DFT results

crystal; space group; case; method; remark; result
Cd4Zn2SSe5; P3m1; -0.5% biaxial strain in the (0001) plane; LAK; -; harmonic average of the effective mass of holes over crystal directions 0.430 mₑ
Cd2HfPbO6; I4/m, no. 87; -; PBE; doubtful; harmonic average of the effective mass of holes over crystal directions 3.044 mₑ
Mg2GeSiN4; Pc; +3.6% uniaxial strain along [100]; PBEsol; -; "harmonic average of the effective mass of holes over crystal directions 1.786 mₑ; longitudinal stress in uniaxial tension (+) or compression (−) 9.525 GPa"
Sc2O2S (scandium oxysulphide); P63/mmc, no. 194; ε = +1.5% along [1-100], all other strain components zero; rSCAN; -; harmonic average of the effective mass of holes over crystal directions 0.854 mₑ
BaCaTi2O6; Imm2, no. 44; (100) plane strained biaxially by +2%; PBE; -; harmonic average of the effective mass of holes over crystal directions 1.367 mₑ
delafossite copper tantalum nitride; R-3m, no. 166; uniaxial strain ∥ [1-100]: -3%; r2SCAN; -; "harmonic average of the effective mass of holes over crystal directions 0.342 mₑ; strain energy 12.68 meV/atom; longitudinal stress in uniaxial tension (+) or compression (−) -10.74 GPa"
ScCdInO4; Imma, no. 74; -; r2SCAN; -; harmonic average of the effective mass of holes over crystal directions 2.363 mₑ
Pb3Ti2SnO9; Pm, no. 6; (001) plane strained biaxially by +1.5%; LAK; -; "harmonic average of the effective mass of holes over crystal directions 0.696 mₑ; strain energy 3.774 meV/atom; half-trace of the in-plane stress tensor (compression negative) 3.083 GPa"
Sr2ZrSnO6; I4/m; +1.5% biaxial strain in the (001) plane; r2SCAN; doubtful; harmonic average of the effective mass of holes over crystal directions 2.117 mₑ
WMoO6; Cmm2, no. 35; -; r2SCAN; doubtful; harmonic average of the effective mass of holes over crystal directions 1.665 mₑ
Rb2AgSbCl6; Fm-3m, no. 225; (111) plane strained biaxially by -1.2%; r2SCAN+D3(BJ); -; harmonic average of the effective mass of holes over crystal directions 0.378 mₑ
BeLa2Sb2S; P-6m2, no. 187; -; r2SCAN; -; harmonic average of the effective mass of holes over crystal directions 0.526 mₑ
TiHfC2; P63mc; -; LDA; -; harmonic average of the effective mass of holes over crystal directions 0.540 mₑ
InScO3; P3m1, no. 156; under biaxial strain of +2.4% in the (11-20) plane, other dimensions fixed; r2SCAN; doubtful; "harmonic average of the effective mass of holes over crystal directions 1.211 mₑ; strain energy 12.32 meV/atom"
I2O5 (iodic anhydride); P21/c, no. 14; (010) plane strained biaxially by +3%; r2SCAN; doubtful; harmonic average of the effective mass of holes over crystal directions 2.918 mₑ
WMo3S8; -; sheet, +4.5% uniaxial strain along a shortest lattice vector, other dimensions held; PBE; -; harmonic average of the effective mass of holes over crystal directions 1.769 mₑ
TiSi5N8; I-4, no. 82; -; LDA; doubtful; harmonic average of the effective mass of holes over crystal directions 1.638 mₑ
In2Ga2SSe3; P3m1, no. 156; (0001) plane strained biaxially by -3%; PBE+D3(BJ); -; "harmonic average of the effective mass of holes over crystal directions 0.434 mₑ; strain energy 15.22 meV/atom; half-trace of the in-plane stress tensor (compression negative) -3.175 GPa"
Ti2ZrSnO8; I-4, no. 82; ε = +2.4% along [001], all other strain components zero; PBEsol; -; "harmonic average of the effective mass of holes over crystal directions 3.017 mₑ; strain energy 4.028 meV/atom; longitudinal stress in uniaxial tension (+) or compression (−) 5.348 GPa"
Ga3AlAs3Sb; Cm, no. 8; -; r2SCAN; -; harmonic average of the effective mass of holes over crystal directions 0.135 mₑ
Cd4HgTe5; Imm2, no. 44; -; PBEsol; -; harmonic average of the effective mass of holes over crystal directions 0.080 mₑ
LaLuSi2O7; C2, no. 5; -; PBEsol; doubtful; harmonic average of the effective mass of holes over crystal directions 1.951 mₑ
Ge2Sc2Te5; P-3m1; +3% uniaxial strain along [1-100], other dimensions held; rVV10; -; "harmonic average of the effective mass of holes over crystal directions 0.783 mₑ; strain energy 5.918 meV/atom; longitudinal stress in uniaxial tension (+) or compression (−) 2.061 GPa"
La2LuAlO6; C2/m, no. 12; -; TPSS; -; harmonic average of the effective mass of holes over crystal directions 1.327 mₑ